Calculated properties

Within r2SCAN, Pd substituting for Sn in IrSn2 (space group Fm-3m) (1 in 16) is found to have an energy of substitution of 0.55 eV.
The neutral point defect Va_Pd in Ti2Pt2Pd (space group P4/mbm, No. 127) (cell size N_atoms = 30) was studied in HSE06, where its density of states within about 0.4 eV of the Fermi energy equals 0.429 states/eV per atom.
WMo3S3Se5 (space group P1, No. 1) was studied in HSE06+D3, where its a-axis lattice constant equals 26.42 Å, its cell length b equals 3.217 Å and its c-axis length equals 5.566 Å.
The (100) surface of WRhPt (space group I4mm, No. 107) (4.1 Å slab) was studied in LDA, where its work function equals 4.62 eV.